DFT results

formula	case	theory	remark	result
the reaction W((CH3)3CN)2(N(CH3)2)2* → W((CH3)3CN)2(N(CH3)2)* + N(CH3)2* on Si-terminated tetragonal WSi2(112)	-	r2SCAN+rVV10//rev-vdW-DF2	the same calculation in rev-vdW-DF2 missed its lab check	activation barrier relative to the adsorbed reactant 0.73 eV; E$_{TS}$ relative to the gas-phase reactant -2.49 eV
monoclinic ZrO$_2$	Cu$_\text{Zr}$ defect, charge state -2, total spin 1/2, approximate point group C1	DD-PBE0 on HSE06 geometries	-	net spin magnetization summed over all Cu sites 0.72 electrons; net spin magnetization summed over all O sites 0.26 electrons; net spin magnetization summed over all Zr sites 0.01 electrons
polar orthorhombic (Pca21) ZrO2 with Al on 6.25% of the cation sites and compensating vacancies on 1.56% of the O sites	(111) film at 0% biaxial strain, one quasi-random Zr30Al2O63 cell, uniform polarization reversal with the polar and spacer layers swapping roles	r2SCAN meta-GGA	not checked against measurements	ferroelectric switching barrier 25.3 meV per formula unit; relative energy of the reversed state (initial state = 0, dopants not redistributed) 19.4 meV per formula unit; spontaneous polarization P$_s$ (half the switched charge along c) 36.9 μC cm⁻²
an α-In2Se3-type monolayer of Ga2Se3	at -2% biaxial strain, relaxed from a polar start, fourfold metal below and sixfold above	DFT-LDA	not checked against measurements	valence band edge E$_v$ relative to the vacuum above the top surface -5.977 eV; E$_{CBM}$ − E$_{vac}$ (top side) -5.038 eV
a-InGaZnO (In:Ga:Zn = 2:2:1)	O atom (neighbours Ga at 1.88 Å (which has 4 O), Ga at 1.90 Å (4 O), In at 2.12 Å (6 O)), no defects, quench #7	LAK ΔSCF on r2SCAN geometries	not checked against measurements; a learned potential made the glass	O 1s XPS binding energy shift vs. the mean over O atoms in the defect-free film 0.62 eV
defect complex of an oxygen vacancy and an added nitrogen atom near the a-Al$_2$O$_3$/a-InGaZnO$_4$ heterointerface	1.4 Å from interface 2 on the amorphous Al$_2$O$_3$ side	TASK	one site in one model; the glass itself may hold the carrier; includes a wider rearrangement of the stack; the same calculation in HSE06 missed its lab check	+3/0 trap level above the valence band edge of amorphous InGaZnO$_4$ 0.24 eV
Ge	F$_\text{i}$–F$_\text{i}$ pair, at the measured lattice, charge 0, atom: Ge with 2 F at 1.94 to 2.15 Å and 3 Ge at 2.42 to 2.44 Å, 1.9 Å from the defect	r2SCAN meta-GGA	-	ground-state Bader charge of Ge 0.62 e; defect-induced change in the Bader charge on germanium 0.62 e
a shorted capacitor of wurtzite GaN (0001) between N-ended TaN(111) electrodes	8 cation planes thick, rock-salt TaN strained to fit the film, abrupt single-domain model	PBEsol with a finer k-mesh on r2SCAN+rVV10 geometries	the same calculation in HSE06 missed its lab check; an electrode reconstructed; in GaN, electron barriers came out too high and hole barriers too low	electron injection barrier at the electrode from which the polarization points away 0.91 eV; electron Schottky barrier height with polarization pointing toward the interface 0.61 eV; Schottky barrier for holes Φ$_{Bp}$ (P away from the contact) 1.01 eV; Φ$_p$ (P pointing toward the interface) 1.32 eV